{"formula": "TS3 (Si–N bond cleavage, Si nitride model cluster Si(NH2)(OH)2-N(SiH3)2, aqueous H2PO4⁻ etchant)", "case": "3 further explicit waters, etchant at 1 mol/L, associative path; at this point: Si-N breaks", "xc": "B3LYP-D4/C-PCM", "Si-N distance (bond to the leaving group) [Å]": 2.437, "magnitude of the imaginary frequency [cm-1]": 169}